First-principles data

Within HSE06 hybrid DFT, a substitutional Li impurity at the Hg site in orthorhombic CuHg2InS4 (space group Pmn2_1, no. 31) is found to have a (0/-) level relative to the valence band maximum of 0.03 eV and a (0/-) level's depth below the conduction band minimum of 0.69 eV.

A substitutional Ti impurity at the Zn site in zincblende zinc telluride was studied in HSE06 hybrid DFT, where its (+/0) level relative to the valence band maximum equals 0.67 eV and its (+/0) level's depth below the conduction band minimum equals 1.65 eV.

An As antisite on the B site in cristobalite-type boron arsenate (space group I-4, no. 82) was studied in DD-RSH-CAM (remark: further charges may be stable), where its (2+/0) level relative to the valence band maximum equals 4.88 eV and its (2+/0) level's depth below the conduction band minimum equals 4.66 eV.

A substitutional Na impurity at the Zn site paired with a substitutional N impurity at the O site in zincite (zinc monoxide) was studied in r2SCAN meta-GGA (remark: at or just beyond a band edge in HSE06), where its (-/2-) level relative to the valence band maximum equals 1.90 eV.

Within r2SCAN with HSE06 band edges, a substitutional Co impurity at the Cd site in tetragonal Cd5OS4 (space group I-4m2, no. 119) (4e (0, 0, 0.22)) (remark: further charges may be stable) is found to have a (+/0) level relative to the valence band maximum of 0.96 eV and a (+/0) level's depth below the conduction band minimum of 0.78 eV.

Within r2SCAN meta-GGA, a substitutional Ta impurity at the Hf site paired with a substitutional Sn impurity at the Hf site in monoclinic hafnium(IV) oxide is found to have a (+/-) level relative to the valence band maximum of 3.56 eV.

Within PBE0, a substitutional Y impurity at the Hf site paired with a substitutional Mg impurity at the Hf site in monoclinic hafnium zirconate (HfZrO4) (space group Pc, no. 7) (ordered alloy phase) (remark: the host may rearrange around Mg_Hf–Y_Hf(+1); Mg_Hf–Y_Hf can rearrange into a lower defect) is found to have a (+/0) level relative to the valence band maximum of 1.03 eV.

Within r2SCAN meta-GGA, a Si antisite on the N site paired with a substitutional Hf impurity at the Si site in β-trisilicon tetranitride (remark: Hf_Si–Si_N(+4) may not be converged; Hf_Si–Si_N(+3) may not be converged) is found to have a (4+/3+) level relative to the valence band maximum of -0.08 eV.

Within r2SCAN with HSE06 band edges, interstitial O in tetragonal Hf3O8Ti (space group I-42m, no. 121) is found to have a (0/2-) level relative to the valence band maximum of 2.39 eV and a (0/2-) level's depth below the conduction band minimum of 2.77 eV.

Within DD-RSH-CAM, Si on Ga's site in Ga3AlO6 (space group P-1) (site 2i at 0.11 0.18 0.7) is found to have a (+/0) level relative to the valence band maximum of 6.25 eV and a (+/0) level's depth below the conduction band minimum of 0.04 eV.

Within r2SCAN with HSE06 band edges, an O vacancy defect in orthorhombic LaOS (space group Cmce, no. 64) is found to have a (2+/0) level relative to the valence band maximum of 0.27 eV and a (2+/0) level's depth below the conduction band minimum of 2.23 eV.

Within HSE06 hybrid DFT, a Cd antisite on the Na site in cubic CdCl8Na6 (space group Fm-3m, no. 225) is found to have a (+/0) level relative to the valence band maximum of 4.45 eV, a (+/0) level's depth below the conduction band minimum of 1.14 eV, a (0/-) level relative to the valence band maximum of 4.90 eV and a (0/-) level's depth below the conduction band minimum of 0.70 eV.

An As vacancy defect paired with a substitutional Te impurity at the As site in zincblende gallium monoarsenide (space group F-43m, no. 216) was studied in r2SCAN meta-GGA (remark: the host may rearrange around Te_As–v_As(0); Te_As–v_As can rearrange into a lower defect), where its (2+/0) level relative to the valence band maximum equals 0.29 eV.

A substitutional Ge impurity at the B site in triclinic B10O21Pb6 (space group P-1, no. 2) (Wyckoff position 2i (0.44, 0.57, 0.8)) was studied in r2SCAN with HSE06 band edges, where its (+/-) level relative to the valence band maximum equals 2.37 eV, its (+/-) level's depth below the conduction band minimum equals 1.99 eV, its (-/2-) level relative to the valence band maximum equals 4.12 eV, its (-/2-) level's depth below the conduction band minimum equals 0.24 eV, its (2-/3-) level relative to the valence band maximum equals 4.33 eV and its (2-/3-) level's depth below the conduction band minimum equals 0.03 eV.

Within r2SCAN+rVV10 with HSE06 band edges, a substitutional Na impurity at the Ba site in monoclinic barium hexachloroplatinate(IV) (BaPtCl6) (space group C2/c, no. 15) (remark: further charges may be stable) is found to have a (0/-) level relative to the valence band maximum of 1.06 eV and a (0/-) level's depth below the conduction band minimum of 2.04 eV.

Within HSE06 hybrid DFT, a substitutional vanadium impurity at the Mg site in orthorhombic Mg2N3P (space group Cmc2_1, no. 36) is found to have a (2+/+) level relative to the valence band maximum of 0.55 eV, a (2+/+) level's depth below the conduction band minimum of 4.52 eV, a (+/0) level relative to the valence band maximum of 2.36 eV, a (+/0) level's depth below the conduction band minimum of 2.71 eV, a (0/-) level relative to the valence band maximum of 4.11 eV and a (0/-) level's depth below the conduction band minimum of 0.95 eV.

Within r2SCAN with HSE06 band edges, an In antisite on the S site in orthorhombic calcium indium sulfide (CaIn2S4) (space group Cccm, no. 66) (8l Wyckoff site, x = 0.21, y = 0.93, z = 0) (remark: further charges may be stable) is found to have a (3+/+) level relative to the valence band maximum of 1.19 eV, a (3+/+) level's depth below the conduction band minimum of 1.92 eV, a (+/0) level relative to the valence band maximum of 2.07 eV, a (+/0) level's depth below the conduction band minimum of 1.04 eV, a (0/-) level relative to the valence band maximum of 2.50 eV and a (0/-) level's depth below the conduction band minimum of 0.61 eV.

Interstitial F in monoclinic FLuO3Se (space group P2_1/m, no. 11) was studied in r2SCAN with HSE06 band edges, where its (0/-) level relative to the valence band maximum equals 1.30 eV and its (0/-) level's depth below the conduction band minimum equals 4.12 eV.

Sr on C's site in 4H-SiC (space group P63mc) (site 2a at 0 0 0.19) was studied in DD-RSH-CAM (remark: further charges may be stable), where its (+/-) level relative to the valence band maximum equals 2.82 eV and its (+/-) level's depth below the conduction band minimum equals 0.54 eV.

Within HSE06 hybrid DFT, a Ge vacancy defect paired with a substitutional Hf impurity at the Ge site in quartz-type germanium(IV) oxide (remark: Hf_Ge–v_Ge(-2) can rearrange into a lower defect) is found to have a (-/2-) level relative to the valence band maximum of 4.51 eV and a (-/2-) level's depth below the conduction band minimum of 0.96 eV.

Within HSE06 hybrid DFT, H at an interstitial site in orthorhombic Cd2S3Zn (space group Imm2, no. 44) is found to have a (+/-) level relative to the valence band maximum of 2.18 eV and a (+/-) level's depth below the conduction band minimum of 0.19 eV.

Within r2SCAN with HSE06 band edges, Cl on O's site in ZrO2 (space group Pca21) (site 4a at 0.13 0.43 0.36) (remark: further charges may be stable) is found to have a (+/0) level relative to the valence band maximum of 4.75 eV and a (+/0) level's depth below the conduction band minimum of 0.75 eV.

Within HSE06 hybrid DFT, a substitutional Fe impurity at the Nb site in fergusonite yttrium orthoniobate is found to have a (+/0) level relative to the valence band maximum of 0.64 eV, a (+/0) level's depth below the conduction band minimum of 4.60 eV, a (0/-) level relative to the valence band maximum of 1.43 eV, a (0/-) level's depth below the conduction band minimum of 3.80 eV, a (-/2-) level relative to the valence band maximum of 1.46 eV and a (-/2-) level's depth below the conduction band minimum of 3.78 eV.

Within r2SCAN with HSE06 band edges, S vacancy in Ag2BeGeS4 (space group I-4) is found to have a (2+/0) level relative to the valence band maximum of 0.46 eV and a (2+/0) level's depth below the conduction band minimum of 2.20 eV.